Calculated properties

a Si dangling bond (backed by three O) with added H near the interface of SiO2 on Si(001) (within non-crystalline SiO2, 3.1 Å from interface no. 1) was studied in HSE06 (remark: one site in one model; a lower structure may be missing; this method missed its lab check), where its binding energy (positive if bound) relative to interstitial H 2.3 Å into the amorphous SiO2 (Fermi level at the VBM of Si) equals 2.70 eV and its binding energy (positive if bound) relative to interstitial H 2.3 Å into the amorphous SiO2 (Fermi level at mid-gap of Si) equals 3.52 eV.